Q: What does r2SCAN give for ZrWN2 in P-6m2, no. 187?
A: The cell volume per atom is 11.1 A^3/atom.

Task: estimate the LDA result for Tl2NiPbTe4 in I-42m, no. 121.
Answer: density of states within about 0.2 eV of the Fermi energy 0.687 states/eV per atom

Task: estimate the GFN1-xTB (tight binding) result for SnGeSi in Cm, no. 8 ((001) biaxial strain, ε = +0.8%).
Answer: energy relative to the unstrained structure 1.015 meV atom⁻¹ and average in-plane normal stress (+ tensile, − compressive) 0.780 GPa

When TiZrO4 (Pbcn) is measured, the formation enthalpy is -3.4964 eV/atom (298 K).
Task: estimate the PBE result for TiZrO4 in Pmmn.
Answer: formation energy -3.12 eV atom⁻¹

Task: estimate the PBE result for BaPbTi2O6 in Pmm2, no. 25 ((010) biaxial strain, ε = -1.6%) (remark: doubtful: it relaxed to a cell whose proportions differ from the given one's by over 8%).
Answer: cell volume per atom 13.7 A^3/atom

Task: estimate the PBEsol result for Y2Mn2Se7 in Fd-3m, no. 227 (remark: not the ground state).
Answer: density of states within about 0.4 eV of the Fermi energy 0.330 states/eV per atom, spin polarisation of the electronic states near the Fermi level 12.90 % and maximum site-projected spin moment 3.079 μ_B

Task: estimate the PBE result for Ge3Si3N8 in Pm, no. 6 (uniaxial [100] strain of +0.5%).
Answer: distance from silicon to the furthest atom in its first coordination sphere 1.794 Å and mean lateral strain ε_lat -0.138 %

Experiment gives Cu3SbS4 (I-42m) a formation enthalpy of -200 kJ/mol (298 K, EMF).
Task: estimate the AM05 result for Cu3SbS4 in I-43m, no. 217.
Answer: formation energy 0.34 eV atom⁻¹